Computed values

Within r2SCAN+D3(BJ), the neutral F self-interstitial (F_i) in cubic Cs2IrF6 (cesium hexafluoroiridate(IV)) in Fm-3m (36-site supercell, all Δμ = 0 relative to the elemental phases) (remark: doubtful: it includes the strain energy of another functional's geometry) is found to have a formation energy of -0.49 eV. A neutral Mg vacancy in MgPtAl in Pnma (24-atom cell, from the pure elements) was studied in vdW-DF-cx (remark: doubtful: it includes the strain energy of another functional's geometry), where its formation energy equals 2.41 eV. Within MACE-MPA-0 (machine-learned potential), a neutral Ge vacancy (site 7 of 11) in SnGe11Si4 in P1 (32-atom cell, from the pure elements) is found to have a formation energy of 2.23 eV. A neutral Ta vacancy (site 1 of 3) in Ta3MoAs3P in Cm (24-atom cell, from the pure elements) was studied in HSE06 (remark: doubtful: it includes the strain energy of another functional's geometry), where its formation energy equals 2.70 eV. The neutral Zn self-interstitial (Zn_i) in tetragonal Zn3La5 in P4/mmm (Zn-rich environment, 32 atoms per supercell) was studied in r²SCAN, where its formation energy equals 0.54 eV. Within r²SCAN, the neutral Ti vacancy (Vac_Ti) (site 1 of 4) in trigonal VTi9Si6 in P312 (32-site supercell, all Δμ = 0 relative to the elemental phases) is found to have a formation energy of 2.85 eV. Within r²SCAN, the neutral Ca vacancy (V_Ca) in cubic Pd3CaS4 in Pm-3n (32-site supercell, all Δμ = 0 relative to the elemental phases) is found to have a formation energy of 6.92 eV. The neutral Hf vacancy (Vac_Hf) in rhombohedral VZrHfS6 in R3 (36-site supercell, all Δμ = 0 relative to the elemental phases) was studied in rVV10, where its formation energy equals 5.68 eV. The neutral Si vacancy (V_Si) in cubic IrTiLiSi in F-43m (64-site supercell, all Δμ = 0 relative to the elemental phases) was studied in r2SCAN+rVV10, where its formation energy equals 5.01 eV. Neutral Cd on the Zn site (Cd_Zn) (site 2 of 2) in monoclinic Zn2HgCdS4 in Pm (32-site supercell, all Δμ = 0 relative to the elemental phases) was studied in r²SCAN, where its formation energy equals 0.22 eV. Within GGA-PBEsol, the neutral P vacancy (V_P) (site 2 of 4) in monoclinic Al4GaP4Sb in Cm (30-site supercell, all Δμ = 0 relative to the elemental phases) is found to have a formation energy of 3.37 eV. The neutral Mo vacancy (V_Mo) in tetragonal CuMoTiHf in P4mm (32-site supercell, all Δμ = 0 relative to the elemental phases) was studied in optPBE-vdW (remark: doubtful: it includes the strain energy of another functional's geometry), where its formation energy equals 1.80 eV. The neutral As vacancy (V_As) in orthorhombic ordered AlP0.75As0.25 in Pmm2 (32-site supercell, all Δμ = 0 relative to the elemental phases) was studied in SevenNet-l3i5 (machine-learned potential), where its formation energy equals 3.70 eV. The neutral N vacancy (V_N) in tetragonal BiInCa2N in P4/mmm (30-site supercell, all Δμ = 0 relative to the elemental phases) was studied in HSE06 (remark: doubtful: it includes the strain energy of another functional's geometry), where its formation energy equals -0.21 eV. The neutral C vacancy (V_C) (next to 2 Ta) in triclinic Ta2Y2C3 in P-1 (35-site supercell, all Δμ = 0 relative to the elemental phases) was studied in r²SCAN, where its formation energy equals 2.27 eV. A neutral In vacancy in InAl3As2Sb2 in Cmm2 (32-atom cell, from the pure elements) was studied in SCAN+rVV10 (remark: doubtful: it includes the strain energy of another functional's geometry), where its formation energy equals 2.92 eV. The neutral Pd vacancy (V_Pd) in cubic PdNb3 in Pm-3n (Nb-rich environment, 32 atoms per supercell) was studied in r²SCAN, where its formation energy equals 3.09 eV. Within r²SCAN, neutral Li on the Zn site (Li_Zn) (3-fold site) in triclinic ZnLiBO3 in P-1 (48-site supercell, all Δμ = 0 relative to the elemental phases) is found to have a formation energy of 0.80 eV. Within PBEsol+D3, the neutral Ga self-interstitial (Ga_i) in tetragonal Ga2InAs3 in P-4m2 (24-site supercell, all Δμ = 0 relative to the elemental phases) (remark: doubtful: it includes the strain energy of another functional's geometry) is found to have a formation energy of 2.26 eV. Within GGA-PBEsol, the neutral Si vacancy (V_Si) (site 2 of 7) in monoclinic ordered Sn0.5Si3.5C in Cm (30-site supercell, all Δμ = 0 relative to the elemental phases) is found to have a formation energy of 1.90 eV. Within r2SCAN+rVV10, the neutral Ti vacancy (V_Ti) in orthorhombic Mo3Ti in Cmmm (Mo-rich environment, 36 atoms per supercell) is found to have a formation energy of 2.93 eV. Neutral As on the Ga site (As_Ga) (next to 2 As and 2 Sb) in orthorhombic Al2Ga2AsSb3 in Pmm2 (32-site supercell, all Δμ = 0 relative to the elemental phases) was studied in LDA (remark: doubtful: it includes the strain energy of another functional's geometry), where its formation energy equals 1.30 eV. Neutral Ga on the Mg site (Ga_Mg) in hexagonal Ga3Ru2Mg3 in P-62m (24-site supercell, all Δμ = 0 relative to the elemental phases) was studied in r²SCAN, where its formation energy equals -0.01 eV. Within r²SCAN, the neutral Fe vacancy (V_Fe) in tetragonal ordered Zr0.25Ti0.75Fe in P4/mmm (32-site supercell, all Δμ = 0 relative to the elemental phases) is found to have a formation energy of 1.15 eV.